{"compound": "yttrium bismuth telluride (Y₄BiTe₇)", "space_group": "P-4m2, tetragonal", "method": "r2SCAN+rVV10, with independent particles", "film's extinction coefficient k at 365 nm": 1.99, "film's refractive index n at 365 nm": 3.24}
{"compound": "tungsten cobalt phosphide (W₂Co₃P)", "space_group": "P6₃/mmc, hexagonal", "method": "r2SCAN, with independent particles", "film's extinction coefficient k at 365 nm": 3.19, "film's refractive index n at 365 nm": 3.38}
{"compound": "titanium vanadium oxide (Ti₂VO₅)", "space_group": "C2/c, monoclinic", "method": "r2SCAN+U with the gap of HSE06, with independent particles", "film's extinction coefficient k at 365 nm": 0.05, "film's refractive index n at 365 nm": 1.97}
{"compound": "hafnium gallium carbide (Hf₄GaC₃)", "space_group": "P6₃/mmc, hexagonal", "method": "r2SCAN, with independent particles", "film's extinction coefficient k at 365 nm": 2.07, "film's refractive index n at 365 nm": 2.59}
{"compound": "Ba2YReO6", "space_group": "Fm-3m", "method": "r2SCAN, with independent particles", "film's extinction coefficient k at 365 nm": 0.18, "film's refractive index n at 365 nm": 2.62}
{"compound": "scandium titanium boride (ScTiB₄)", "space_group": "P6/mmm, hexagonal", "method": "r2SCAN, with independent particles", "film's extinction coefficient k at 365 nm": 2.34, "film's refractive index n at 365 nm": 2.58}
{"compound": "tantalum telluride (TaTe₅)", "space_group": "Cmcm, orthorhombic", "method": "r2SCAN, with independent particles", "film's extinction coefficient k at 365 nm": 2.19, "film's refractive index n at 365 nm": 2.44}
{"compound": "copper gallium oxide (CuGa₂O₄)", "space_group": "I4₁/amd, tetragonal", "method": "r2SCAN+U with the gap of HSE06, with independent particles", "film's extinction coefficient k at 365 nm": 0.26, "film's refractive index n at 365 nm": 2.27}
{"compound": "Ag₂TeO₃", "space_group": "P2₁/c, monoclinic", "method": "r2SCAN with the gap of HSE06, with independent particles", "film's extinction coefficient k at 365 nm": 0.01, "film's refractive index n at 365 nm": 2.59}
{"compound": "barium titanium selenide (BaTiSe₃)", "space_group": "P6₃/mmc, hexagonal", "method": "r2SCAN+rVV10, with independent particles", "film's extinction coefficient k at 365 nm": 1.39, "film's refractive index n at 365 nm": 2.77}
{"compound": "Ca-Au-In compound Ca₁₁Au₄In₉", "space_group": "Cmmm, orthorhombic", "method": "r2SCAN, with independent particles", "film's extinction coefficient k at 365 nm": 2.40, "film's refractive index n at 365 nm": 1.72}
{"compound": "Mn3TeO6", "space_group": "R-3", "method": "r2SCAN+U with the gap of HSE06, with independent particles", "film's extinction coefficient k at 365 nm": 0.05, "film's refractive index n at 365 nm": 2.10}
{"compound": "monoclinic CrBiO₃", "method": "r2SCAN with the gap of HSE06, with independent particles", "film's extinction coefficient k at 365 nm": 0.03, "film's refractive index n at 365 nm": 2.84}
{"compound": "β-FeBiO₃", "space_group": "Pnma, orthorhombic", "method": "r2SCAN with the gap of HSE06, with independent particles", "film's extinction coefficient k at 365 nm": 0.60, "film's refractive index n at 365 nm": 3.38}
{"compound": "actinium manganese oxide (AcMn₂O₆)", "space_group": "P-31m, trigonal", "method": "r2SCAN, with independent particles", "film's extinction coefficient k at 365 nm": 0.67, "film's refractive index n at 365 nm": 3.04}
{"compound": "calcium tungsten oxide (Ca₃WO₆)", "space_group": "P2₁/c, monoclinic", "method": "r2SCAN with the gap of HSE06, with independent particles", "film's extinction coefficient k at 365 nm": 0.00, "film's refractive index n at 365 nm": 2.18}
{"compound": "manganese aluminum silicide (MnAl₂Si)", "space_group": "P4₂/mnm, tetragonal", "method": "r2SCAN with the gap of HSE06, with independent particles", "film's extinction coefficient k at 365 nm": 2.13, "film's refractive index n at 365 nm": 3.69}
{"compound": "BaPd2Cd9", "space_group": "I41/amd", "method": "r2SCAN, with independent particles", "film's extinction coefficient k at 365 nm": 2.75, "film's refractive index n at 365 nm": 1.34}
{"compound": "calcium ruthenium germanide (Ca₃Ru₄Ge₄)", "space_group": "I-43m, cubic", "method": "r2SCAN, with independent particles", "film's extinction coefficient k at 365 nm": 2.05, "film's refractive index n at 365 nm": 2.53}
{"compound": "Ho-Ga compound HoGa", "space_group": "Cmcm, orthorhombic", "method": "r2SCAN, with independent particles", "film's extinction coefficient k at 365 nm": 1.84, "film's refractive index n at 365 nm": 2.41}
{"compound": "WNa₃O₃F₃", "space_group": "R3, rhombohedral", "method": "r2SCAN with the gap of HSE06, with independent particles", "film's extinction coefficient k at 365 nm": 0.00, "film's refractive index n at 365 nm": 1.68}
{"compound": "Ti-Ta-Ir compound Ti₄TaIr", "space_group": "C2/m, monoclinic", "method": "r2SCAN, with independent particles", "film's extinction coefficient k at 365 nm": 2.82, "film's refractive index n at 365 nm": 2.86}
{"compound": "praseodymium bismuth nitride (Pr₂BiN)", "space_group": "P4/nmm, tetragonal", "method": "r2SCAN+rVV10, with independent particles", "film's extinction coefficient k at 365 nm": 1.90, "film's refractive index n at 365 nm": 2.97}
{"compound": "Lu3TaO7", "space_group": "C2221", "method": "r2SCAN with the gap of HSE06, with independent particles", "film's extinction coefficient k at 365 nm": 0.00, "film's refractive index n at 365 nm": 2.11}
{"compound": "platinum indium germanide (PtInGe)", "space_group": "F-43m, cubic", "method": "r2SCAN, with independent particles", "film's extinction coefficient k at 365 nm": 3.15, "film's refractive index n at 365 nm": 2.05}
{"compound": "neodymium aluminum selenide (Nd₅AlSe₄)", "space_group": "I4/m, tetragonal", "method": "r2SCAN, with independent particles", "film's extinction coefficient k at 365 nm": 1.24, "film's refractive index n at 365 nm": 1.85}
{"compound": "lithium niobium oxide (LiNb₂O₅)", "space_group": "P1, triclinic", "method": "r2SCAN with the gap of HSE06, with independent particles", "film's extinction coefficient k at 365 nm": 0.28, "film's refractive index n at 365 nm": 2.30}
{"compound": "vanadium selenide (V₅Se₄)", "space_group": "C2/m, monoclinic", "method": "r2SCAN, with independent particles", "film's extinction coefficient k at 365 nm": 1.62, "film's refractive index n at 365 nm": 2.85}
{"compound": "silver copper selenide (AgCuSe₃)", "space_group": "C2/c, monoclinic", "method": "r2SCAN, with independent particles", "film's extinction coefficient k at 365 nm": 1.27, "film's refractive index n at 365 nm": 2.46}
{"compound": "titanium vanadium oxide (TiV₂O₇)", "space_group": "Pa-3, cubic", "method": "r2SCAN+U with the gap of HSE06, with independent particles", "film's extinction coefficient k at 365 nm": 0.01, "film's refractive index n at 365 nm": 2.63}
{"compound": "scandium indium telluride (ScInTe₃)", "space_group": "R3m, rhombohedral", "method": "r2SCAN with the gap of HSE06, with independent particles", "film's extinction coefficient k at 365 nm": 2.02, "film's refractive index n at 365 nm": 3.10}
{"compound": "Mg-Rh-Bi compound MgRhBi", "space_group": "Pnma, orthorhombic", "method": "r2SCAN+rVV10, with independent particles", "film's extinction coefficient k at 365 nm": 2.46, "film's refractive index n at 365 nm": 2.26}